Computed values

When Pb_Cu in Cu2S4SnZn (I-42m, No. 121) (1/10 substitution) is calculated with MS-PBEl (remark: doubtful: it includes the strain energy of another functional's geometry), the ΔE_sub is 1.4 eV.
When Pb_Bi (site 2 of 2) in BaBiO3 (P-1, No. 2) (1/6 substitution) is calculated with r2SCAN, the ΔE_sub is 0.5 eV.
We ran PBEsol on Ca_Sn (site 1 of 2) in FeSn2 (Fmmm, No. 69) (1/24 substitution) and found that its ΔE_sub is -0.2 eV.
When P substituting for C (next to 4 Si) in GeSi5C2 (P3m1) (1 in 8) is calculated with r2SCAN, the ΔE_sub is -0.6 eV.
We ran r2SCAN+rVV10 on Sb substituting for Bi in SrAgBiSe3 (P21/m) (1 in 4) and found that its ΔE_sub is 0.5 eV.
We ran HSE06 on Na_Hf (4-fold site) in Ge2Hf3 (P4/mbm, No. 127) (1/18 substitution) and found that its ΔE_sub is 2.4 eV.
When Al_Hg in AgHg2S4Tl (I-42m, No. 121) (1/8 substitution) is calculated with PET-OMat-S+D3(BJ) (machine-learned potential), the ΔE_sub is -2.3 eV.
We ran r2SCAN+rVV10 on Bi_Zn (site 4 of 5) in 15R-SZn (1/15 substitution) and found that its ΔE_sub is 3.4 eV.